Compound, Space group, System, Method, Remark, Result
PbTe2, I4/mcm, (101) surface, r²SCAN, -, specific surface energy 0.22 J m-2
kesterite-type Cu₂ZnSiTe₄, -, -, DD-RSH-CAM with spin-orbit coupling, -, "calculated bandgap difference (lowest direct − fundamental, DD-RSH-CAM) 0.22 eV"
Ti₆VO₁₂, R3̄, -, r²SCAN, -, G 50 GPa; E 139 GPa
TmAG (TmAG), -, -, DD-RSH-CAM, 4f levels left out, calculated band gap 8.40 eV
BaTa7O9, P4/mmm, -, r²SCAN, -, bulk modulus K 235 GPa
Cu₇S₄(1 0 1) slab, Pnma, -, r²SCAN, -, work function 5.20 eV
ordered MgTe₀.₈S₀.₂, I4̄, "temperature: 900, bands: hse06, doping: 20", "Boltzmann transport at a constant relaxation time (r2SCAN's bands fitted to HSE06's, with spin-orbit coupling)", -, "thermopower at 900 K for electron doping of 10²⁰ cm⁻³ within the constant scattering time approximation -171 μV/K; inertial (conductivity) effective mass at 900 K with 10²⁰ electrons/cm³ 0.32 m₀; n-type Fermi surface complexity factor Nv*K* at 10²⁰ cm⁻³ and 900 K 2.2; (S²σ)_max for electron doping (CRTA, τ = 10 fs, T = 900 K) 32.2 μW/(cm K²); doping-optimised n-type power factor along the most favourable axis at 900 K for a 10 fs scattering time 36.3 μW/(cm K²); n-type PF_best/PF_worst at 900 K and the optimal doping for the best axis 1.3"
Mg₂Pd₃In₃, P6₃/mcm, -, r²SCAN, -, mass density 7.98 g/cm3; ΔE vs. competing phases 40 meV per atom; crystal binding energy relative to isolated atoms 3.42 eV per atom; DOS at the Fermi level 0.22 per eV per atom
ordered In₀.₇₅Ga₀.₂₅Sb, I4̄2m, -, r²SCAN, -, calculated Kane energy parameter of the lowest vertical band-to-band transition 16.55 eV
Ba₃Pt₇B₂(101̄4) slab, R3̄m, -, r²SCAN, -, work function 2.64 eV
BaAgP, P63/mmc, -, HSE, -, calculated minimum direct band gap 1.18 eV
In₂(CN₂)₃, R3̄c, -, DD-RSH-CAM with spin-orbit coupling, -, calculated band gap 4.69 eV
TiZn₂Al, P4/mmm, -, r²SCAN, -, heat of formation -0.36 eV per atom
Nb₂MoRu, Fm3̄m, -, r²SCAN, -, atomic volume 16.2 Å3/atom
Pr₄AsS₃, R3̄m, spin polarisation off, r²SCAN, -, atomic volume 25.4 Å3/atom
Bi3ScS6, P21/m, "temperature: 600, bands: hse06, carriers: holes, doping: 19", perturbation theory (r2SCAN), -, electronic dielectric constant supplied to AMSET 11.6